First-principles data

Calculations on Al₅N₄As in Imm2 with PET-OMat-S (machine-learned potential) yield a lowest optical phonon at the zone centre (negative if imaginary) of 126.2 cm⁻¹.
With SevenNet-l3i5 (machine-learned potential), we obtain for Ag₂KCsO₄ in C2 (-3% biaxial strain in the (001) plane) an energy relative to the unstrained cell of 6.171 meV/atom and a mean in-plane stress, positive in tension of -1.490 GPa.
Calculations on SiO₂ in Ama2 with Hartree-Fock yield a calculated band gap of 15.46 eV. As measured, SiO2 (quartz, P3121) has a band gap of 9.0 eV (approximate).
Calculations on BiCa₂NaO in P4/mmm with PET-OMAD-S+D3(BJ) (machine-learned potential) yield a volume of 20.3 Å³ per atom.